First-principles data

We ran one-shot HSE06 on r²SCAN+rVV10 orbitals and geometries on a polar o-phase (Pca21) HfO2 (111) film with 2 layers of metal ions and vacuum on both sides (polar axis c, with 4 H2O taken up on each face per 45 Å² cell) (remark: not checked against measurements; includes the effect of the field from its faces' net charge) and found that its slab energy in excess of the bulk crystal and free H2O at 0 K, divided by the total area of both surfaces is -0.181 J m⁻² and its E − E_ref (ref.: bulk monoclinic P21/c with isolated H2O at 0 K) is -55.1 meV per cation.